Computed values

Ba3Mg3AsN2H3 (space group R3) | MACE-MPA-0 (machine-learned potential) | enthalpy of formation: -0.52 eV atom⁻¹
Br2CdLa2O4Pb (space group Amm2, orthorhombic) | DD-r2SCANH | calculated band gap: 4.24 eV